| crystal | symmetry | theory | V/N [Å³ per atom] |
|---|---|---|---|
| ordered MoSe₀.₅S₁.₅ | Cm, monoclinic | PET-OMAD-S+D3(BJ) (machine-learned potential) | 16.9 |
| CuPt-ordered In₀.₅Al₀.₅P | R3m, rhombohedral | PET-OMat-S+D3(BJ) (machine-learned potential) | 22.8 |
| Ag₂CuIn₈Ni | P422, tetragonal | GGA-PBE | 21.7 |
| Ga5P4As | Cm | GGA-PBE | 21.4 |
| ordered InP₀.₅Sb₀.₅ | R3̄m, rhombohedral | GGA-PBE | 24.8 |
| N₆Nb₂Ta₃V | P3, trigonal | GGA-PBE | 11.2 |
| MgScAlO4 | R3m | MACE-MPA-0+D3(BJ) (machine-learned potential) | 10.9 |
| MoTaW | Fmm2, orthorhombic | PET-OMat-S (machine-learned potential) | 16.6 |